Formula & Space group & Case & Method & Largest screened d-shell local moment in the paramagnetic phase [Bohr magnetons] & Highest instantaneous on-site magnetic moment of the d electrons [Bohr magnetons] & Quasiparticle mass renormalisation \\
\hline
Sc$_3$Fe$_2$RuSi$_3$ & Amm2, no. 38 & biaxially strained by -3.6% in the (001) plane, cell otherwise fixed & PBEsol+DMFT & 0.276 & 1.691 & 1.380 \\